First-principles data

| Compound | Space group | System | Functional | Remark | Result |
|---|---|---|---|---|---|
| Sc2MnPd9 | P4/mmm | - | DFT-HSE06 | - | density of states within about 0.4 eV of the Fermi energy 0.502 states/eV per atom; spin polarization ratio near the Fermi energy -12.66 %; largest atomic spin magnetic moment 4.485 μ_B |
| AlSiP3 | Pnma | (100) surface, 5.9 Å film | SCAN | doubtful: the cells may differ in a second way, such as a distortion that only some of them made, so their differences needn't come from the stated change | electron affinity (EA) 4.0 eV |
| IrMn$_{4}$Pt$_{3}$Sn$_{4}$ | P$\bar{4}$3m | - | TM | - | magnetic moment 1.2 Bohr magnetons per atom |
| Al6AsSb5 | C2 | - | HSE12 | - | computed VBM–CBM gap 1.9 eV |
| P$_{2}$Se$_{3}$ | P2$_{1}$/c | - | rev-vdW-DF2 | doubtful: it relaxed to a cell whose proportions differ from the given one's by over 8% | ΔH$_{f}$ 0.0 eV/atom |
| Ba$_{3}$MoO$_{6}$ | C2/m | (010) facet, 12.1 Å film | PET-OMat-S (machine-learned potential) | doubtful: the cells may differ in a second way, such as a distortion that only some of them made, so their differences needn't come from the stated change | E$_{surf}$ 0.6 J/m² |
| CoCr$_{2}$Ge | F$\bar{4}$3m | (110) facet, 6.0 Å film | DFT-r2SCAN | doubtful | E$_{surf}$ 1.3 J/m² |
| Ni$_{7}$Ta | Fm$\bar{3}$m | neutral nickel-on-tantalum antisite, 32-atom cell | DFT-PBEsol | doubtful: two programs disagree under PBEsol | density of states within about 0.4 eV of the Fermi energy 1.550 states/eV per atom; spin polarization ratio near the Fermi energy -19.20 %; net spin magnetization integrated over the cell 5.267 μ_B |
| FePd$_{3}$ | R$\bar{3}$m | (11$\bar{2}$0) facet, 6.8 Å film | DFT (LDA) | - | density of states within about 0.2 eV of the Fermi energy 1.012 states/eV per atom; spin polarization ratio near the Fermi energy -29.40 %; largest atomic spin magnetic moment 3.268 μ_B |
| HfIn$_{2}$ | P4/mmm | substitutional germanium impurity at the indium site, 1 in 16 | DFT-r2SCAN | - | density of states within about 0.4 eV of the Fermi energy 0.628 states/eV per atom |
| GeLa$_{6}$S$_{2}$Te$_{3}$ | C2/m | (010) facet, 6.4 Å film | r²SCAN+D3(BJ)-ATM+SOC | - | computed VBM–CBM gap 0.0 eV |
| Nb$_{5}$Se$_{4}$ | I4/m | (101) facet, 6.4 Å film | SG4 | - | density of states within about 0.2 eV of the Fermi energy 0.588 states/eV per atom |